Computed values

Calculations on Mg3Zn2CdS3Se3 in P31m with SevenNet-l3i5+D3(BJ) (machine-learned potential) yield an enthalpy of formation of -1.05 eV atom⁻¹.

Calculations on YSc3Al2N6 (yttrium scandium aluminum nitride) in C2, No. 5 with PET-OMat-S (machine-learned potential) yield an enthalpy of formation of -1.55 eV atom⁻¹.

Calculations on GeCSi6 in Cm, No. 8 with MACE-MPA-0 (machine-learned potential) yield an enthalpy of formation of 0.19 eV atom⁻¹.

With PBE+D3(BJ), we obtain for ZrMo3Se3Te5 in Pm, No. 6 an enthalpy of formation of -0.44 eV atom⁻¹.